1. Cr5Ga [#65]: r2SCAN dNN(Cr–Cr) 2.57 angstrom, closest Cr–Ga contact distance 2.59 angstrom
2. Ti13In3 [#38]: r2SCAN dNN(Ti–Ti) 2.72 angstrom, closest Ti–In contact distance 2.89 angstrom
3. Sc2AsP [#166]: r2SCAN closest Sc–P contact distance 2.67 angstrom, closest Sc–As contact distance 2.73 angstrom
4. PuAlB4 [#55]: r2SCAN dNN(B–B) 1.73 angstrom, closest Al–B contact distance 2.30 angstrom, closest Pu–B contact distance 2.64 angstrom